DFT results

formula & symmetry & system & method & ionisation energy [eV] \\
\hline
Cs$_{3}$AuO(10$\bar{1}$0) surface & P6$_{3}$/mmc & film 20.1 angstroms in thickness & DFT-PBEsol & 3.16 \\
MgPbS2 & R-3m & (11-20) surface, 7.8 Å film & N12 & 4.97 \\